DFT results

With GGA-PBEsol, we obtain for AgCuSn (Imm2) a Poisson's ratio from the Hill-averaged bulk and shear moduli of 0.418, a polycrystalline longitudinal elastic wave velocity v_l of 3.607 km s⁻¹, a transverse sound velocity v_t of the polycrystalline aggregate of 1.356 km s⁻¹ and an elastic-constant Debye temperature T_D of 177.3 K. With GGA-PBEsol, we obtain for cubic SrHe2TiF6 (No. 225) a Poisson's ratio from the Hill-averaged bulk and shear moduli of 0.333. Calculations on cubic TiAu3NaS4 (No. 215) with GGA-PBEsol yield a Poisson's ratio from the Hill-averaged bulk and shear moduli of 0.351, a polycrystalline longitudinal elastic wave velocity v_l of 3.418 km s⁻¹, a transverse sound velocity v_t of the polycrystalline aggregate of 1.637 km s⁻¹ and an elastic-constant Debye temperature T_D of 193.7 K. With PET-OMAD-S (machine-learned potential), we obtain for rock-salt zirconium monophosphide a Poisson's ratio from the Hill-averaged bulk and shear moduli of 0.313, a polycrystalline longitudinal elastic wave velocity v_l of 6.197 km s⁻¹, a transverse sound velocity v_t of the polycrystalline aggregate of 3.233 km s⁻¹ and an elastic-constant Debye temperature T_D of 411.6 K. Calculations on CaF2-type platinum dialuminide with PET-OMAD-S (machine-learned potential) yield a Poisson's ratio from the Hill-averaged bulk and shear moduli of 0.347, a polycrystalline longitudinal elastic wave velocity v_l of 4.896 km s⁻¹, a transverse sound velocity v_t of the polycrystalline aggregate of 2.370 km s⁻¹ and an elastic-constant Debye temperature T_D of 307.9 K. With HSE, we obtain for cubic Y3MgO (No. 221) a Poisson's ratio from the Hill-averaged bulk and shear moduli of 0.204, a polycrystalline longitudinal elastic wave velocity v_l of 5.689 km s⁻¹, a transverse sound velocity v_t of the polycrystalline aggregate of 3.469 km s⁻¹ and an elastic-constant Debye temperature T_D of 403.8 K. With GGA-PBEsol, we obtain for orthorhombic GaIrLaCa (No. 38) a Poisson's ratio from the Hill-averaged bulk and shear moduli of 0.322, a polycrystalline longitudinal elastic wave velocity v_l of 3.589 km s⁻¹, a transverse sound velocity v_t of the polycrystalline aggregate of 1.841 km s⁻¹ and an elastic-constant Debye temperature T_D of 212.8 K. With HSE, we obtain for cubic GaZr4N3 (No. 221) a Poisson's ratio from the Hill-averaged bulk and shear moduli of 0.246, a polycrystalline longitudinal elastic wave velocity v_l of 7.143 km s⁻¹, a transverse sound velocity v_t of the polycrystalline aggregate of 4.147 km s⁻¹ and an elastic-constant Debye temperature T_D of 569.2 K.